Within optB88-vdW, Mo3SSe5 in Cm (remark: doubtful) is found to have an electron effective mass of 0.57 m_e.

ordered YTa0.5Nb0.5O4 in P2 was studied in SCAN, where its electron effective mass equals 3.53 m_e.